First-principles data

ZnSe (space group F-43m), vacant Zn site at the Zn-core 30° Shockley partial dislocation, Burgers vector 1/6⟨112⟩, line along ⟨110⟩, glide plane (111), core structure: glide set, unreconstructed, one defect per 16.0 Å of line
functional: HSE06 on r2SCAN geometries
remark: not checked against measurements
equilibrium charge state q at the dislocation core for EF = E_VBM + Eg/2: -2 e
lowest-formation-energy charge state in the bulk crystal, EF at midgap: -2 e
bulk defect level (+1/0) above Ev: 0.02 eV
bulk defect level (0/-1) above Ev: 0.30 eV
bulk defect level (-1/-2) above Ev: 0.59 eV

alpha-GaN, Al-Si pair (Al_Ga–Si_Ga), charge +1, Cs symmetry, local vibrational mode: the highest of 9 found about its light atoms, mainly a stretch of N-Si
functional: r²SCAN
remark: further local modes may be missing; may lie within the host's longitudinal optical band
squared amplitude of the normalised mass-weighted eigenvector on one N atom at a distance of 1.78 Å from the defect Si: 0.58
fraction of the mode's kinetic energy localized on the defect's Si atom: 0.21
angle between the c axis and the displacement of the defect Si atom: 75 deg

HfZrO4 (space group Pc), Sc-H pair (Sc_Hf–H_i), polar orthorhombic phase, Hf and Zr in alternate (001) planes, charge +1, spin 1/2, about C1 symmetry, nucleus: O with 1 Sc at 2.15 Å, 1 Hf at 2.26 Å and 1 Zr at 2.28 Å, with the most spin
functional: HSE06
¹⁷O principal hyperfine coupling constant (smallest in magnitude): 74.4 MHz
intermediate-magnitude principal value of the ¹⁷O hyperfine tensor: 75.4 MHz
oxygen-17 hyperfine interaction tensor eigenvalue farthest from zero: -290 MHz
core spin-polarisation contribution to A_iso(¹⁷O): 104 MHz

4H-SiC (space group P63mc), vanadium (V, which isn't a vacancy) on Si's site next to interstitial H, 4H polytype, charge 0, spin 1, on the quasi-cubic site of Si, about Cs symmetry, nucleus: H with 1 C at 1.11 Å and 1 V at 1.74 Å, part of the defect, 1.74 Å from the atom with the most spin
functional: HSE06
¹H Fermi contact coupling: -6.12 MHz
¹H anisotropic hyperfine constant b (A∥ = a + 2b): 15.0 MHz
net unpaired spin inside the atomic Voronoi polyhedron: 0.082 electrons
s-orbital spin population in the atom's PAW sphere: -0.002 electrons
local p-channel spin population (PAW-sphere projection): 0.003 electrons

gas-phase ion-pair formation e⁻ + NbCl4(NEtMe) → NbCl4⁻ + NEtMe⁺ (rearranged) + e⁻
functional: B2GP-PLYP-D3(BJ)//ωB97X-D3(BJ)
remark: not checked against measurements
0 K thermochemical limit for the reaction: 5.44 eV

a shorted capacitor of polar (Pca21) Hf0.5Zr0.5O2 (001) between Ta-ended TaN(111) electrodes, 8 cation planes thick, ordered alloy, rock-salt TaN strained to fit the film, abrupt single-domain model, polarization counted from cubic fluorite, with 1/2 N added for each outermost cation at its top interface
functional: r2SCAN+rVV10
remark: not checked against measurements; an electrode reconstructed; such voltages were far off in lab checks, mostly with the wrong sign
top-minus-bottom electron barrier asymmetry at D = 0, expressed as a voltage: -0.42 V

SiHI2 adsorbed at 0.7 iPr-DAD nm⁻² precoverage on the Si-terminated CoSi2(111) surface, 1.49 nm² cell, iPr-dad: 1,4-diisopropyl-1,4-diazabutadiene
functional: r2SCAN+rVV10//rev-vdW-DF2
remark: the same calculation in rev-vdW-DF2 missed its lab check on clean surfaces
formation energy taking HI(g), SiH4(g) and H2(g) as reference states: -3.16 eV

Rh (space group Fm-3m), cleavage along a (111) plane doped with S at Rh sites, sulfur sheet concentration 4.0/nm², equivalent to 1 in every 4 primitive planar cells, neutral supercell, split at an interlayer distance of 2.19 Å
functional: r²SCAN
remark: not checked against measurements; r2SCAN probably overstates the clean faces' magnetism
W_sep(with S) − W_sep(pure) per S atom for rigid cleavage: -1.62 eV
maximum traction under rigid separation: 26.6 GPa
peak traction change Δσ_max/σ_max,0 relative to the pure crystal: -23.0 %

initial complex of Ta(CH3)2I3 with Al(CH3)3 on the gas-phase ligand-exchange pathway to Ta(CH3)3I2 + Al(CH3)2I, S = 0
functional: ωB97X-D3(BJ)
Ta–I distance (bond broken in the reaction): 2.72 Å
MBO(Ta–I) for the bond broken during the reaction: 0.98
Al–C distance (bond broken in the reaction): 1.97 Å
MBO(Al–C) for the bond broken during the reaction: 1.04
distance between the Ta and C atoms that become bonded in the reaction: 4.42 Å
Ta-C Mayer bond order (bond formed by the reaction): 0.00

(111) surface of TiN with a full NH overlayer where the next nitrogen layer would lie, O atom (bonded to C and Al; accepting an H bond from N) of intact adsorbed AlMe2(OiPr), adsorbed at a surface density of 1.08 × 10¹⁴ per cm²
functional: RPBE ΔSCF on r2SCAN+rVV10 geometries
remark: not checked against measurements; an idealized termination; the hole is probably overscreened in this small cell
core-level O 1s binding-energy shift (relative to O bonded to C and Al in gaseous AlMe2(OiPr), after adding the adsorbate-free surface's work function): -3.09 eV

B4 ZnO, Ag-Al pair (Ag_Zn–Al_Zn), charge +1, spin 1/2, about C1 symmetry, nucleus: Al with 4 O at 1.75 to 1.79 Å, part of the defect, 3.46 Å from the atom with the most spin
functional: HSE06
remark: the isotropic part lacks core polarization
²⁷Al isotropic hyperfine coupling constant: -0.01 MHz
²⁷Al dipolar hyperfine coupling b (A∥ = a_iso + 2b): 0.30 MHz

amorphous In-Zn oxide (In:Zn = 1:5), Zn atom (with a share of the trapped electrons; neighbours O at 1.99, 2.02 and 2.05 Å; nearest metal In at 2.74 Å; 3.77 Å from the defect) at interstitial H (charge -1; as a hydroxyl; nearest metals Zn at 2.4 Å, Zn at 2.5 Å, Zn at 2.7 Å, Zn at 2.8 Å and In at 2.8 Å)
functional: HSE06 ΔSCF on r2SCAN geometries
remark: not checked against measurements; a learned potential made the glass; it may ionize in a larger cell; metals trap two of the electrons, and in HSE06 such forms are almost never as stable as charge +1; includes a lasting rearrangement of the glass; without the cell's charged background, about 0.2 eV higher per unit of positive charge
ΔBE(Zn 2p) relative to the Zn mean in the defect-free film: -0.11 eV

β-ZrF4(100), ligand transfer F* + CH3COOH → CH3COO* + HF, which hands CH3COO to a top Zr atom (originally bonded to 6 F), 1.54 nm² cell
functional: RPBE//r2SCAN+rVV10
remark: r2SCAN+rVV10 missed its lab check on barriers; a lower path may exist; the product has a lower form
max_(i<j) (Ej − Ei) along the reaction path, including desorption: 1.76 eV

RC for the gas-phase protolysis Ta(N(CH3)2)5 + CH3OH → Ta(N(CH3)2)4(CH3O) + HN(CH3)2, S = 0
functional: ωB97M-V//ωB97X-D3(BJ)
remark: not checked against measurements
ΔH(298 K) relative to separated reactants: -36.5 kJ mol⁻¹

clean Ru(0001) surface, C atom (bonded to 3 H and Zn; one of 2 alike) of intact adsorbed ZnMe2, adsorbed at a surface density of 0.99 × 10¹⁴ per cm²
functional: r2SCAN ΔSCF on r2SCAN+rVV10 geometries
remark: its lab check passed, but had no case like this; at best metastable, as a reacted form is lower
C 1s core-level binding energy relative to EF (calibrated against one experimental peak): 283.23 eV

yttrium aluminum garnet (Y3Al5O12), Y-site Sc (Sc_Y)
functional: r2SCAN with HSE06 band edges
remark: the carriers may be the host's own; a charge may not be stable
lowest stable charge state: -1 e

gas-phase dissociation Cu(acac)(NMe3) → Cu(NMe3) + acac, acac: acetylacetonato
functional: ωB97M-V//ωB97X-D3(BJ)
remark: not checked against measurements
energy required to break the bond at T = 0 K: 4.10 eV

amorphous In-Ga-Zn-O (In:Ga:Zn = 1:1:2), O atom (neighbours Ga at 1.86 Å (which has 4 O), Zn at 1.95 Å (4 O), Zn at 1.97 Å (4 O), Zn at 2.00 Å (4 O)), defect-free, melt-quenched sample 7, broadened by 1 eV, energy scale aligned to the experimental peak of ZnO
functional: r2SCAN with half a core hole
remark: such values missed their lab check; a learned potential made the glass
O K-edge absorption onset at a cross section of 0.25 Mb: 533.07 eV
O K-edge absorption centroid position in the 528–548 eV window: 539.61 eV
oxygen K-edge absorption peak energy (1st of 3 peaks): 535.9 eV
E_peak (O K-edge XAS, 2nd of 3 peaks): 538.1 eV
photon energy at the 3rd of 3 O K-edge absorption maxima: 543.9 eV

a-GaZnO (Ga:Zn = 1:5), Zn atom (neighbours O at 1.92, 1.92 and 1.94 Å; H at 1.80 Å; nearest metal Ga at 2.80 Å; 1.8 Å from the defect) at an O vacancy holding one H (charge 0; as H on metal; the missing O was bonded to 1 Ga and 2 Zn; nearest metals Ga at 1.6 Å, Zn at 1.9 Å, Zn at 1.9 Å, Zn at 2.9 Å and Ga at 3.2 Å)
functional: r²SCAN
remark: not checked against measurements; a learned potential made the glass; it may ionize in a larger cell; the isotropic part lacks core polarization; this form is never the stable one in HSE06
a_iso(⁶⁷Zn): 46.4 MHz
principal ⁶⁷Zn hyperfine coupling constant of smallest magnitude: 41.3 MHz
⁶⁷Zn hyperfine tensor eigenvalue of second-largest magnitude: 42.0 MHz
principal ⁶⁷Zn hyperfine coupling constant of largest magnitude: 55.9 MHz

anatase TiO2 (space group I41/amd), Se on O's site
functional: r²SCAN
selenium Bader net charge at a total defect charge of +4: 0.99 e

Ru2Al3 (space group I4/mmm), Rh diffusing by the vacancy mechanism, begun from Rh on an Al site and an Al vacancy, lowest pair configuration with Rh relocated to an Ru site
functional: r²SCAN
remark: not checked against measurements; the host rearranges differently round the pair and the lone vacancy
vacancy–solute binding energy, positive for attraction: 0.79 eV

zinc-blende GaAs (space group F-43m), Ga on As's site next to N on As's site, charge +1, spin 1/2, about C1 symmetry, nucleus: As with 4 Ga at 2.45 to 2.47 Å, 3.83 Å from the atom with the most spin
functional: r2SCAN on HSE06 geometries
remark: the isotropic part lacks core polarization; in a test radical the isotropic part was over 25% off the all-electron value
isotropic part of the ⁷⁵As hyperfine interaction: 36.3 MHz
axial hyperfine interaction parameter b for ⁷⁵As (where A∥ = a + 2b): 17.1 MHz

bare Ta(110) surface, ordered monolayer of the phosphonic acid C11H25O3P (R-PO(OH)2 → RPO3H* + ½ H2, R = undecyl)
functional: BEEF-vdW on rev-vdW-DF2 geometries
remark: this kind of calculation missed its lab check
surface density that minimises the energy per adsorbed molecule (3.72, 4.35 and 5.21 compared): 4.35 molecules/nm²

zinc- and tantalum-doped TiO2 anatase (1 Zn and 2 Ta in place of titanium in 16 formula units), most stable of the configurations tested, unstressed P-4m2 structure, axes as in ideal anatase with a ≤ b
functional: r2SCAN+rVV10
remark: not checked against measurements
a-axis lattice constant: 3.788 Å
length of lattice vector b: 3.788 Å
c: 9.675 Å
V/f.u.: 34.71 Å3

InAlP2 (space group P-4m2), Al-site Ta (Ta_Al), under the most favourable growth conditions for the dopant, Δμ_Ta = -1.85 eV and Δμ_Al = -1.29 eV relative to the elemental phases
functional: r2SCAN with HSE06 band edges
remark: not checked against measurements
formation energy (charge +2, Fermi level at VBM): 1.10 eV
formation energy (charge +1, Fermi level at VBM): 1.69 eV
formation energy (charge 0, Fermi level at VBM): 2.83 eV
formation energy (charge -1, Fermi level at VBM): 5.07 eV
ΔHf (EF = E_VBM + Eg/2): 2.83 eV

Mo (space group Im-3m), Al-Ti pair (Al on Mo's site and Ti on Mo's site), 108-site supercell, 4.47 Å apart, on lattice sites 4.46 Å apart, sharing 2 host neighbours
functional: r²SCAN
remark: this method missed its lab check on indium's pairs in Cu and Ag
binding energy of the complex (positive if association is favoured): -0.059 eV

diamond (C), Al-Al pair (Al_C–Al_C), ground-state configuration in each charge state
functional: r²SCAN
remark: the pair may not be bound
V_rel (q = -1, EF = VBM): 18.1 Å3
relaxation volume at charge -1, Fermi level at the bottom of the conduction band: 17.3 Å3
minimum dE_f/dε over defect orientations for biaxial tensile strain in the (001) plane, q = -1, EF at the VBM: -965 meV/%
largest (most positive) strain derivative of the formation energy among defect orientations, (001) biaxial tension, charge state -1, Fermi level at the valence band maximum: -801 meV/%
strain sensitivity of the defect formation energy under [110] uniaxial tensile stress, signed minimum over orientations (q = -1, Fermi level at VBM): -497 meV/%
formation energy change per unit tensile strain under [110] uniaxial stress, highest value over orientations, q = -1, EF at the valence band maximum: -294 meV/%

a-InZnO (In:Zn = 1:2), O atom (bonded to 2 In and 1 Zn; 2.87 Å from the defect) at interstitial H (charge -1; as H on metal; nearest metals Zn at 1.6 Å, In at 1.8 Å, Zn at 2.3 Å, Zn at 3.3 Å and In at 3.4 Å)
functional: r²SCAN
remark: such values missed their lab check; a learned potential made the glass; usually not the lowest form at this charge
¹⁷O quadrupolar coupling constant C_Q: 4.99 MHz
asymmetry ηQ of the quadrupole coupling tensor: 0.63

2×1-reconstructed Si(100) slab with both atoms of every dimer singly F-terminated, N atom (in C2H6N; bonded to 2 C, and to Si of the surface) of reacted HfCp(NMe2)3 (split into C9H17FHfN2 (with F from the slab, with no bond to the surface) and C2H6N (on Si)), adsorbed at a surface density of 0.85 × 10¹⁴ per cm²
functional: r2SCAN ΔSCF on r2SCAN+rVV10 geometries
remark: not checked against measurements; other products may be lower
N 1s core-level shift (CLS) vs. N bonded to 2 C and Hf in gas-phase CpHf(NMe2)3, averaged over 3 such atoms: 1.11 eV
ground-state (initial-state) contribution to the N 1s binding-energy shift relative to N bonded to 2 C and Hf in gaseous HfCp(NMe2)3, averaged over 3 such atoms: 2.44 eV
ΔEFS, final-state part of the N 1s CLS referenced to N bound to 2 C and Hf in gaseous CpHf(NMe2)3, mean of 3 such atoms: -1.33 eV

O vacancy with added NH near the interface of SiO2 on the polar faces of 4H-SiC (model 3), 0.8 Å into the amorphous SiO2 from interface 1, the Si face (0001) of 4H-SiC against SiO2
functional: HSE06
remark: one site in one model; the passivant doesn't stay bonded at the defect
net spin moment of the cell at charge -2: 0.00 μB

rhombohedral LiNbO3 (space group R3c), Fe in an interstitial position (Fe_i)
functional: r2SCAN with HSE06 band edges
remark: a lower state may be missing; the guest may have taken a host atom's site; such peaks were too low in GaN
free-to-bound emission peak (radiative hole capture, initial q = +2): 2.47 eV

aqueous conversion of [Au(C2H4NO2)2]⁺ (square planar, singlet, ligand bound by 2 amine N and 2 carboxyl O) to [Au(C2H4NO2)(C2H5NO2)(OH)]⁺ (square planar, singlet, ligand bound by 2 amine N and 1 carboxyl O, protonated at carboxyl O), balanced by liquid water; ligand, in any protonation state: glycinate
functional: LC-ωPBE-D3(BJ)/SMD//B3LYP-D4 with no outer waters
remark: not checked against measurements
standard-state Gibbs free energy change (25 °C): 28.1 kJ mol⁻¹